| crystal | case | method | length of the shortest molybdenum–molybdenum bond [angstrom] | maximum bond distance r_max(Mo–Mo) [angstrom] | molybdenum–nitrogen bond distance to the adsorbate [angstrom] |
|---|---|---|---|---|---|
| bare Mo(110) | surface Mo atom (bonded to 10 Mo, and to N of the adsorbate; 0.2 Å above the adsorbate-free surface's top heavy atom; one of 3 alike) beside intact adsorbed Zr(NMe2)4, coverage 0.89 per nm² | r2SCAN+rVV10 | 2.72 | 3.22 | 2.31 |